{"compound": "MgAuP", "space_group": "P3m1", "method": "r²SCAN", "calculated band gap [eV]": 0.0}
{"compound": "Ca6Ir6Al2Ga", "space_group": "Immm", "method": "vdW-DF-C09", "remark": "doubtful: it includes the strain energy of another functional's geometry", "formation energy [eV per atom]": -0.6}
{"compound": "NiCu3", "system": "film with its surfaces parallel to the (001) planes, thickness ≈ 13 Å, indexed as {10-10} in the underlying hexagonal cell", "method": "r²SCAN", "work function [eV]": 4.8}
{"compound": "ordered Ta0.5Nb1.5S5", "space_group": "P1", "method": "PET-OMAD-S (machine-learned potential)", "formation energy [eV per atom]": -0.8}
{"compound": "RhAu2Zn5", "space_group": "Fmmm", "method": "PBEsol", "density of states within about 0.4 eV of the Fermi level [states/eV per atom]": 0.285}
{"compound": "Hf3Ta2NbC6", "space_group": "P-3m1", "system": "Hf-site Pb (site 2 of 2), 1 out of 9", "method": "PET-OMat-S (machine-learned potential)", "substitution energy [eV]": 8.4}
{"compound": "Zr3CoRuSn3", "space_group": "P-62c", "method": "PBEsol", "formation energy [eV per atom]": -0.5}
{"compound": "IrRh5Pt4", "space_group": "P4/mmm", "system": "Rh-site Au (site 1 of 3), doped with 20% gold", "method": "PBEsol", "density of states within about 0.4 eV of the Fermi level [states/eV per atom]": 1.394}